HSE06 ΔSCF on r2SCAN+rVV10 geometries predicts that a P atom (bonded to 3 Cl) of intact adsorbed PCl3 on hydroxylated (-111) face of monoclinic-phase HfO<sub>2</sub> bearing 2.3 terminal and 2.3 bridging OH groups per square nanometer (coverage = 0.76/nm2) (remark: its lab check passed, but had no case like this; at best metastable, as a reacted form is lower; less sure, as electrons probably drifted into a level that the hole pulls down) has an E<sub>B</sub>(P 2p3/2) (adsorbate-free surface E<sub>vac</sub> = 0, calibrated to one experimental line) of 139.10 eV.